DFT results

HSE06 on r2SCAN geometries run on InGaZnO4 (amorphous), In atom (bonded to 5 O and 1 H; to 6 O without the defect; 2.14 Å from the defect) at an O vacancy holding two H (charge +2; as one H on metal and a hydroxyl; the missing O was bonded to 2 In and 1 Ga; nearest metals Ga at 1.8 Å, In at 2.1 Å, In at 3.0 Å, Ga at 3.7 Å and Ga at 3.7 Å) (remark: such values missed their lab check, which had only other elements; a learned potential made the glass) finished: ¹¹⁵In NQCC (C_Q) = -325 MHz